At the r2SCAN+U level, MnV₂O₅ (#15) shows a magnetic moment of 0.00 μB per atom. According to r2SCAN, U2O2S (P-3m1) has a magnetic moment of 0.00 μB per atom. According to r2SCAN+rVV10, Na₅AgSb₂ (#166) has a magnetic moment of 0.00 μB per atom. According to PBE, SrPtCd (Pnma) has a magnetic moment of 0.00 μB per atom. At the r2SCAN level, NdCrOS (#129) (remark: 4f moments left out) shows a magnetic moment of 0.00 μB per atom. According to r2SCAN+rVV10, GdHSe₂ (#36) has a magnetic moment of 0.00 μB per atom. At the r2SCAN level, MgZr₂N₂Se₂ (#166) shows a magnetic moment of 0.00 μB per atom. At the r2SCANh level, Sr₂TiSnO₆ (#87) shows a magnetic moment of 0.00 μB per atom. At the r2SCAN+U level, CrTiSbO6 (P42nm) shows a magnetic moment of 0.00 μB per atom. According to r2SCAN, Na₃NbS₄ (#215) has a magnetic moment of 0.00 μB per atom. At the r2SCAN+rVV10 level, Fr₂TaOF₅ (#8) shows a magnetic moment of 0.00 μB per atom. According to PBE, Cs2CuP (Cmcm) has a magnetic moment of 0.00 μB per atom. At the r2SCAN+U level, Co2O3 (C2/m) shows a magnetic moment of 0.00 μB per atom. At the r2SCAN level, L12 Ni₃Pt shows a magnetic moment of 0.71 μB per atom. In the lab, it shows a saturation moment per atom of 0.38 μB (Cu3Au type (L1_2), ordered, annealed, ordered; extrapolated to 0 K). According to HSE06, RbBe2F5 (P321) has a magnetic moment of 0.00 μB per atom. According to r2SCAN, Th₄Ni₃Pt (#38) has a magnetic moment of 0.00 μB per atom. According to r2SCAN, TlAcS4 (P4/nbm) has a magnetic moment of 0.00 μB per atom. According to r2SCAN+U, Ag₃Ni₂F₇ (#12) (remark: the magnetic order is undecided) has a magnetic moment of 0.33 μB per atom. According to r2SCAN, CoSi2 (I41/acd) has a magnetic moment of 0.00 μB per atom. According to r2SCAN, RbClO4 (Pnma) has a magnetic moment of 0.00 μB per atom. According to r2SCAN+rVV10, C28P10SCl6 (P3) has a magnetic moment of 0.00 μB per atom. According to r2SCAN+rVV10, SnGe₂Br₄ (#164) has a magnetic moment of 0.00 μB per atom. At the r2SCAN level, AgCuS (P63/mmc) shows a magnetic moment of 0.00 μB per atom. At the r2SCAN level, AgCd (#146) shows a magnetic moment of 0.00 μB per atom. According to r2SCAN, La₂NbSiN₅ (#46) has a magnetic moment of 0.00 μB per atom. At the r2SCAN level, Sr₃Pr₄O₉ (#146) (remark: 4f moments left out) shows a magnetic moment of 0.00 μB per atom. According to r2SCAN, Sr₃Cr₂W₂O₁₂ (#166) has a magnetic moment of 0.00 μB per atom. At the r2SCAN level, KVAs (#129) shows a magnetic moment of 0.00 μB per atom. According to r2SCAN+U, Mn₃V₂SbO₁₂ (#9) has a magnetic moment of 0.67 μB per atom. At the r2SCAN+U level, Mn₂CrO₄ (#227) shows a magnetic moment of 0.29 μB per atom. Experimentally, Mn2CrO4 (spinel) has a saturation moment per atom of 0.154 μB. At the r2SCAN+rVV10 level, Mn₂Sb₆Se₁₁ (#164) shows a magnetic moment of 0.00 μB per atom. According to PBE, TiOsSi (#189) has a magnetic moment of 0.00 μB per atom.